Relaxed structures from a DFT study of interstitial Be at the As core of the 30° Shockley partial in GaAs (F-43m)

They can include metastable forms and reference structures, such as a clean host or a free molecule. Learned potentials proposed many of the starting structures, and made any amorphous part.

The defect in the dipole's cell (As288BeGa288, charge +2), relaxed in r2SCAN:
577
Lattice="21.4436 -19.6645 0.9696 20.3312 19.6645 -0.8532 0 0 16.0337" pbc="T T T"
As 12.494 9.421 -0.363
Ga 28.724 10.217 -0.287
As 17.204 6.141 -0.188
As 24.154 6.12 -0.152
Ga 19.53 6.949 -0.153
Ga 26.462 6.933 -0.205
As 19.494 9.398 -0.164
As 26.427 9.384 -0.21
Ga 14.834 10.226 -0.236
Ga 21.813 10.208 -0.158
As 14.857 12.681 -0.206
Ga 24.116 13.473 -0.151
As 21.915 2.849 -0.072
Ga 24.224 3.669 -0.096
As 21.807 12.662 -0.123
Ga 17.191 13.491 -0.132
As 24.134 15.929 -0.076
Ga 22.034 0.397 0.048
As 17.252 15.944 -0.047
Ga 19.582 16.777 -0.02
As 12.986 -0.471 0.126
Ga 15.229 0.407 0.053
Ga 26.863 -2.858 0.236
Ga 12.983 -2.94 0.28
As 31.643 -3.584 0.394
Ga 10.728 -6.317 0.47
Ga 31.621 -6.062 0.493
As 10.754 -3.902 0.476
As 8.391 -7.012 0.595
Ga 6.095 -2.91 0.717
Ga 34 -2.806 0.86
As 6.134 -0.43 0.854
Ga 3.893 0.441 0.964
As 41.224 -0.424 1.099
Ga 38.933 0.411 1.16
As 4.205 2.885 1.201
As 34.163 -0.366 1.278
Ga 6.547 3.709 1.259
As 6.618 6.158 1.363
Ga 34.489 3.744 1.505
As 34.526 6.186 1.536
Ga 8.949 6.955 1.549
Ga 11.325 10.265 1.615
As 11.491 2.786 1.738
As 32.191 2.993 1.674
Ga 13.799 3.74 1.742
As 13.693 6.17 1.718
Ga 29.911 6.991 1.671
As 29.892 9.432 1.694
As 9.556 -0.624 1.766
Ga 27.684 3.676 1.85
As 27.624 6.132 1.79
Ga 16.035 6.966 1.794
As 16.006 9.414 1.785
As 22.964 9.388 1.842
Ga 18.336 10.22 1.837
Ga 25.275 10.198 1.804
As 25.263 12.65 1.834
As 18.437 2.846 1.897
As 25.385 2.853 1.91
Ga 20.762 3.675 1.923
As 20.684 6.124 1.861
Ga 23.002 6.936 1.853
As 18.343 12.672 1.875
Ga 20.663 13.488 1.893
As 23.224 -0.422 2.049
As 30.043 -0.409 1.955
Ga 11.755 0.318 2.043
Ga 25.526 0.401 2.009
As 20.709 15.943 1.977
Ga 23.023 16.772 1.957
As 16.291 -0.426 2.107
Ga 18.597 0.397 2.075
As 18.728 -16.79 2.208
Ga 21.036 -15.957 2.175
As 21.047 -3.689 2.191
Ga 16.423 -2.886 2.222
Ga 23.36 -2.873 2.192
As 21.101 -13.503 2.25
Ga 16.496 -12.673 2.312
Ga 23.416 -12.68 2.259
As 16.501 -10.222 2.336
As 23.445 -10.226 2.288
Ga 18.809 -9.411 2.291
Ga 25.765 -9.408 2.329
As 18.79 -6.957 2.275
As 25.765 -6.954 2.305
Ga 21.102 -6.142 2.257
As 14.125 -3.707 2.298
As 28.052 -3.678 2.283
Ga 30.374 -2.82 2.32
Ga 14.156 -6.173 2.356
Ga 28.089 -6.131 2.376
Ga 9.551 -3.022 2.405
Ga 32.171 0.653 2.376
As 30.444 -10.243 2.48
Ga 11.876 -9.449 2.467
As 11.861 -7.002 2.496
As 32.793 -6.929 2.535
Ga 7.234 -6.209 2.613
As 7.248 -3.76 2.668
Ga 7.465 0.407 2.75
Ga 35.136 -6.146 2.757
As 35.191 -3.691 2.842
Ga 37.547 -2.889 2.937
As 2.831 -0.426 2.974
Ga 0.544 0.42 3.035
As 37.79 -0.437 3.146
Ga 35.507 0.365 3.243
As 7.758 2.824 3.248
As 35.616 2.854 3.46
Ga 10.08 3.645 3.564
As 10.159 6.105 3.583
Ga 33.379 6.984 3.56
As 12.495 9.418 3.65
Ga 31.086 3.844 3.689
As 31.051 6.259 3.679
Ga 12.492 6.953 3.699
Ga 28.741 10.22 3.718
Be 12.629 2.16 3.76
As 28.843 2.859 3.842
As 17.184 6.14 3.828
Ga 26.472 6.946 3.8
As 19.491 9.394 3.845
As 26.436 9.398 3.797
Ga 14.832 10.229 3.778
As 14.848 12.687 3.806
As 14.901 2.838 3.862
As 21.923 2.851 3.935
Ga 17.356 3.708 3.897
Ga 24.23 3.671 3.909
As 24.164 6.124 3.855
Ga 19.529 6.942 3.86
Ga 21.814 10.208 3.851
As 21.817 12.664 3.884
Ga 17.182 13.491 3.882
Ga 24.131 13.482 3.856
As 24.178 15.943 3.929
Ga 22.075 0.401 4.045
Ga 28.916 0.379 3.98
As 17.234 15.944 3.974
Ga 19.561 16.775 3.994
As 19.778 -0.424 4.068
As 26.629 -0.423 4.058
Ga 15.123 0.358 4.108
As 22.179 -16.783 4.173
Ga 17.576 -15.966 4.23
Ga 24.501 -15.947 4.184
As 17.585 -3.697 4.222
As 24.532 -3.692 4.22
Ga 19.889 -2.878 4.188
As 12.733 -0.398 4.235
As 17.637 -13.507 4.299
As 24.574 -13.495 4.267
Ga 19.944 -12.685 4.263
Ga 26.897 -12.671 4.329
As 19.963 -10.228 4.292
As 26.944 -10.215 4.348
Ga 22.277 -9.41 4.289
As 15.329 -6.968 4.343
As 22.265 -6.957 4.271
Ga 17.634 -6.153 4.282
Ga 24.584 -6.144 4.294
Ga 12.949 -2.941 4.295
Ga 26.851 -2.866 4.253
As 13.049 -10.244 4.438
Ga 15.348 -9.42 4.352
As 29.296 -6.928 4.407
As 31.66 -3.582 4.399
Ga 29.274 -9.396 4.457
Ga 10.675 -6.149 4.488
Ga 31.627 -6.061 4.5
As 10.633 -3.652 4.502
As 8.386 -6.992 4.603
Ga 6.164 -2.912 4.721
As 6.408 -0.444 4.82
Ga 34.041 -2.844 4.854
Ga 4.079 0.415 4.938
Ga 32.257 0.648 4.86
As 41.152 -0.425 5.128
Ga 38.863 0.414 5.202
As 4.242 2.873 5.2
As 34.38 -0.432 5.274
Ga 6.576 3.695 5.258
As 6.635 6.149 5.36
Ga 34.511 3.749 5.484
As 34.534 6.19 5.544
As 32.228 2.972 5.638
Ga 8.965 6.948 5.553
Ga 11.325 10.267 5.627
As 11.412 2.749 5.676
As 13.679 6.141 5.737
Ga 29.905 7.001 5.709
As 29.89 9.439 5.714
Ga 27.675 3.681 5.828
As 27.619 6.136 5.798
Ga 16.024 6.951 5.83
As 16.001 9.403 5.792
Ga 18.333 10.212 5.848
Ga 25.274 10.193 5.813
As 25.257 12.644 5.849
As 30.245 -0.352 5.949
As 18.444 2.85 5.933
As 25.378 2.853 5.92
Ga 13.774 3.702 5.899
Ga 20.767 3.676 5.928
As 20.687 6.124 5.872
Ga 23.004 6.935 5.858
As 22.963 9.386 5.851
As 18.344 12.666 5.879
Ga 20.666 13.486 5.896
Ga 18.618 0.397 6.047
Ga 25.489 0.401 6.048
As 20.716 15.941 5.974
Ga 23.03 16.778 5.951
As 16.324 -0.435 6.095
As 23.197 -0.425 6.078
As 18.714 -16.788 6.221
Ga 21.027 -15.955 6.187
As 21.044 -3.69 6.209
Ga 16.425 -2.895 6.218
Ga 23.356 -2.875 6.205
As 21.096 -13.5 6.261
Ga 16.502 -12.67 6.318
Ga 23.411 -12.672 6.27
As 16.502 -10.219 6.349
As 23.445 -10.219 6.297
Ga 18.81 -9.409 6.303
Ga 25.768 -9.4 6.341
As 18.788 -6.956 6.291
As 25.773 -6.945 6.313
Ga 14.161 -6.174 6.347
Ga 21.1 -6.143 6.271
As 14.125 -3.708 6.296
As 28.076 -3.658 6.288
Ga 30.402 -2.783 6.318
Ga 11.877 -9.452 6.441
As 11.865 -7.006 6.439
Ga 28.101 -6.117 6.383
Ga 11.597 0.343 6.353
As 30.448 -10.249 6.486
As 32.79 -6.927 6.545
Ga 7.228 -6.222 6.634
Ga 9.52 -3.024 6.636
As 7.222 -3.779 6.714
Ga 35.131 -6.143 6.778
As 35.176 -3.687 6.878
As 2.868 -0.419 6.914
Ga 7.335 0.43 6.946
Ga 37.526 -2.877 6.958
Ga 0.576 0.421 6.991
As 37.706 -0.419 7.202
As 9.491 -0.63 7.282
Ga 35.41 0.443 7.334
As 7.757 2.851 7.271
As 35.599 2.9 7.48
As 10.161 6.097 7.588
Ga 33.372 6.989 7.567
Ga 10.113 3.633 7.662
Ga 31.087 3.725 7.675
As 31.07 6.178 7.677
Ga 12.494 6.954 7.721
As 12.496 9.418 7.656
Ga 28.724 10.216 7.73
As 28.815 2.883 7.839
As 17.204 6.14 7.842
Ga 26.462 6.932 7.811
As 26.427 9.384 7.807
Ga 14.834 10.225 7.787
As 14.857 12.68 7.811
Ga 29.003 0.439 7.913
As 14.971 2.844 7.89
As 21.916 2.849 7.948
Ga 17.281 3.697 7.916
Ga 24.225 3.669 7.919
As 24.154 6.12 7.866
Ga 19.53 6.949 7.87
As 19.494 9.398 7.855
Ga 21.813 10.208 7.86
As 21.807 12.662 7.894
Ga 17.191 13.491 7.885
Ga 24.117 13.474 7.866
As 24.136 15.929 7.94
As 26.702 -0.411 8.034
As 17.252 15.944 7.97
Ga 19.582 16.777 7.997
As 19.732 -0.419 8.091
Ga 15.223 0.401 8.093
Ga 22.036 0.398 8.065
As 22.19 -16.784 8.171
Ga 17.576 -15.96 8.246
Ga 24.513 -15.95 8.18
As 17.567 -3.692 8.238
As 24.542 -3.684 8.227
Ga 19.873 -2.873 8.199
As 12.983 -0.475 8.194
As 17.636 -13.503 8.31
As 24.581 -13.497 8.265
Ga 19.944 -12.683 8.274
Ga 26.907 -12.684 8.331
As 19.966 -10.227 8.302
Ga 22.279 -9.408 8.299
As 22.271 -6.954 8.28
Ga 17.621 -6.148 8.294
Ga 24.59 -6.137 8.301
Ga 12.984 -2.941 8.321
Ga 26.863 -2.857 8.253
As 13.028 -10.224 8.447
As 26.946 -10.224 8.354
Ga 15.336 -9.417 8.361
As 15.312 -6.961 8.355
As 29.293 -6.933 8.416
As 31.643 -3.584 8.41
Ga 29.276 -9.403 8.464
Ga 10.728 -6.319 8.491
Ga 31.621 -6.062 8.511
As 10.755 -3.906 8.502
As 8.391 -7.013 8.613
Ga 6.096 -2.906 8.736
Ga 34 -2.806 8.877
As 6.134 -0.428 8.877
Ga 3.894 0.443 8.981
As 41.223 -0.424 9.115
Ga 38.933 0.411 9.176
As 4.221 2.885 9.212
As 34.163 -0.366 9.295
Ga 6.576 3.696 9.278
As 6.631 6.15 9.378
Ga 34.489 3.744 9.522
As 34.525 6.187 9.552
Ga 8.97 6.936 9.566
Ga 11.326 10.264 9.634
As 11.434 2.801 9.684
As 32.19 2.993 9.691
As 13.694 6.14 9.742
Ga 29.91 6.99 9.688
As 29.891 9.43 9.711
As 9.574 -0.631 9.8
Ga 13.743 3.691 9.831
As 27.624 6.131 9.807
Ga 16.025 6.958 9.829
As 16.005 9.409 9.803
Ga 25.275 10.197 9.821
As 18.441 2.856 9.935
As 25.384 2.853 9.927
Ga 20.757 3.675 9.941
Ga 27.683 3.675 9.866
As 20.686 6.125 9.881
Ga 23.001 6.937 9.871
As 22.964 9.388 9.86
Ga 18.333 10.219 9.857
As 25.262 12.649 9.851
As 18.342 12.672 9.892
Ga 20.662 13.488 9.91
As 30.043 -0.409 9.972
Ga 25.525 0.401 10.027
As 20.709 15.943 9.993
Ga 23.023 16.772 9.973
As 16.285 -0.42 10.147
As 23.223 -0.421 10.068
Ga 11.755 0.383 10.11
Ga 18.585 0.408 10.093
As 18.728 -16.79 10.224
Ga 21.036 -15.957 10.19
As 21.046 -3.687 10.21
Ga 16.413 -2.877 10.242
Ga 23.359 -2.872 10.21
As 21.102 -13.502 10.267
Ga 16.495 -12.673 10.328
Ga 23.417 -12.68 10.275
As 23.445 -10.226 10.304
Ga 18.808 -9.409 10.308
Ga 25.766 -9.408 10.346
As 18.789 -6.956 10.294
As 25.765 -6.954 10.321
Ga 21.101 -6.141 10.275
As 14.121 -3.713 10.333
As 28.052 -3.678 10.3
Ga 30.374 -2.82 10.337
As 16.5 -10.221 10.352
Ga 14.156 -6.171 10.374
Ga 28.09 -6.132 10.392
Ga 9.55 -3.024 10.435
Ga 32.171 0.653 10.393
As 30.449 -10.256 10.492
Ga 11.876 -9.451 10.485
As 11.862 -7.005 10.515
As 32.793 -6.929 10.551
Ga 7.232 -6.21 10.632
As 7.247 -3.763 10.686
Ga 35.136 -6.145 10.774
Ga 7.483 0.41 10.765
As 35.191 -3.691 10.859
Ga 37.547 -2.889 10.953
As 2.83 -0.426 10.99
Ga 0.544 0.42 11.051
As 37.79 -0.437 11.163
Ga 35.507 0.365 11.26
As 7.786 2.826 11.269
As 35.616 2.854 11.476
Ga 10.146 3.601 11.595
As 10.162 6.08 11.601
Ga 33.379 6.983 11.578
Ga 31.085 3.843 11.706
As 31.05 6.258 11.696
Ga 12.489 6.948 11.712
As 12.495 9.415 11.664
Ga 28.738 10.216 11.735
As 17.196 6.13 11.844
Ga 26.47 6.944 11.817
As 26.434 9.396 11.814
Ga 14.83 10.23 11.794
As 14.848 12.688 11.823
As 14.929 2.855 11.868
As 28.842 2.858 11.859
Ga 17.26 3.68 11.914
Ga 24.227 3.67 11.926
As 24.163 6.123 11.872
Ga 19.522 6.944 11.877
As 19.494 9.396 11.862
Ga 21.813 10.211 11.868
As 21.818 12.666 11.901
Ga 17.182 13.492 11.899
Ga 24.131 13.483 11.873
As 24.178 15.943 11.946
Ga 28.915 0.378 11.997
As 21.923 2.853 11.952
As 17.234 15.945 11.991
Ga 19.562 16.775 12.011
As 19.772 -0.419 12.085
As 26.629 -0.423 12.075
Ga 15.057 0.41 12.113
Ga 22.069 0.403 12.062
As 22.181 -16.783 12.185
Ga 17.576 -15.965 12.247
Ga 24.504 -15.948 12.191
As 17.581 -3.694 12.239
As 24.532 -3.692 12.237
Ga 19.883 -2.872 12.205
As 12.734 -0.44 12.226
As 17.637 -13.506 12.315
As 24.577 -13.495 12.281
Ga 19.944 -12.684 12.28
Ga 26.902 -12.675 12.339
As 19.962 -10.228 12.309
Ga 22.276 -9.41 12.305
As 22.264 -6.956 12.288
Ga 17.631 -6.149 12.299
Ga 24.584 -6.143 12.31
Ga 12.938 -2.895 12.321
Ga 26.85 -2.866 12.269
As 26.945 -10.218 12.362
Ga 15.348 -9.421 12.369
As 15.329 -6.97 12.36
As 29.297 -6.931 12.421
As 31.66 -3.582 12.415
As 13.049 -10.245 12.456
Ga 29.277 -9.401 12.467
Ga 10.67 -6.155 12.506
Ga 31.628 -6.061 12.515
As 10.637 -3.671 12.521
As 8.383 -6.998 12.62
Ga 6.163 -2.911 12.737
As 6.407 -0.444 12.83
Ga 34.041 -2.844 12.87
Ga 32.257 0.648 12.877
Ga 4.079 0.414 12.953
As 41.152 -0.425 13.144
Ga 38.863 0.414 13.219
As 4.232 2.872 13.212
Ga 6.563 3.691 13.248
As 34.381 -0.432 13.291
As 6.634 6.146 13.374
Ga 34.511 3.749 13.501
Ga 8.964 6.952 13.548
As 34.534 6.19 13.561
Ga 11.326 10.268 13.637
As 11.393 2.775 13.708
As 32.228 2.972 13.655
As 13.682 6.125 13.744
Ga 29.905 7 13.727
As 29.889 9.437 13.731
Ga 13.725 3.671 13.826
Ga 27.674 3.68 13.846
As 27.618 6.135 13.816
Ga 16.018 6.95 13.827
As 16.001 9.402 13.807
Ga 25.273 10.194 13.83
As 18.446 2.857 13.93
As 25.377 2.853 13.937
Ga 20.76 3.675 13.943
As 20.688 6.124 13.885
Ga 23.003 6.935 13.875
As 22.963 9.386 13.867
Ga 18.332 10.213 13.862
As 25.257 12.644 13.865
As 18.345 12.667 13.896
Ga 20.665 13.487 13.913
As 30.245 -0.352 13.965
As 20.716 15.942 13.991
Ga 23.03 16.778 13.967
As 16.309 -0.425 14.079
As 23.195 -0.424 14.094
Ga 18.603 0.408 14.06
Ga 25.487 0.401 14.065
As 18.715 -16.788 14.236
Ga 21.028 -15.955 14.201
As 21.042 -3.689 14.223
Ga 16.414 -2.881 14.23
Ga 23.354 -2.874 14.222
As 21.097 -13.5 14.276
Ga 16.502 -12.67 14.335
Ga 23.412 -12.673 14.283
As 23.446 -10.219 14.312
Ga 18.809 -9.409 14.32
As 18.788 -6.955 14.307
As 25.773 -6.945 14.329
Ga 21.099 -6.142 14.287
As 14.123 -3.717 14.3
As 28.076 -3.659 14.304
Ga 30.402 -2.784 14.335
Ga 11.613 0.373 14.291
As 16.503 -10.22 14.366
Ga 25.769 -9.401 14.354
Ga 14.16 -6.174 14.364
Ga 28.102 -6.119 14.397
As 30.447 -10.245 14.5
Ga 11.876 -9.453 14.459
As 11.865 -7.009 14.455
As 32.79 -6.927 14.561
Ga 7.227 -6.221 14.649
Ga 9.519 -3.02 14.64
As 7.222 -3.778 14.73
Ga 35.131 -6.142 14.793
As 35.176 -3.686 14.895
As 2.868 -0.419 14.93
Ga 37.527 -2.877 14.974
Ga 0.576 0.42 15.008
Ga 7.341 0.419 14.954
As 37.707 -0.419 15.218
As 9.512 -0.619 15.273
As 7.705 2.85 15.291
Ga 35.411 0.443 15.351
As 35.6 2.9 15.497
Ga 10.031 3.687 15.47
As 10.147 6.126 15.616
Ga 33.372 6.988 15.584
Ga 31.087 3.724 15.692
As 31.07 6.177 15.694
Ga 12.495 6.957 15.706
Ga 29.003 0.439 15.93
As 14.967 2.844 15.85
As 28.815 2.882 15.856
Ga 17.278 3.697 15.904
As 19.729 -0.42 16.099
As 26.702 -0.411 16.05
As 22.187 -16.784 16.187
Ga 24.508 -15.95 16.194
As 17.566 -3.69 16.246
As 24.542 -3.685 16.242
Ga 19.873 -2.873 16.214
Ga 17.578 -15.961 16.263
As 17.637 -13.503 16.327
As 24.578 -13.497 16.281
Ga 19.945 -12.683 16.291
Ga 26.903 -12.682 16.34
As 19.967 -10.227 16.318
Ga 22.28 -9.409 16.315
As 22.271 -6.954 16.295
Ga 17.621 -6.147 16.309
Ga 24.59 -6.138 16.317
As 26.945 -10.223 16.37
Ga 15.336 -9.418 16.379
As 15.313 -6.962 16.371
As 29.292 -6.931 16.432
As 13.028 -10.224 16.464
Ga 29.273 -9.4 16.477
